According to DFT (PBEsol), TiTe [I41md] has a calculated band gap of 0.00 eV.
According to r2SCAN meta-GGA, AgHg₂GaSeS₃ [Cm, monoclinic] has a calculated band gap of 0.43 eV.
According to DFT (PBEsol), Cs₂LiIrCl₆ [P3̄m1, trigonal] has a calculated band gap of 1.97 eV.
At the HSE06 hybrid DFT level, NaLiBe₂As₂ [P3̄m1, trigonal] shows a calculated band gap of 2.05 eV.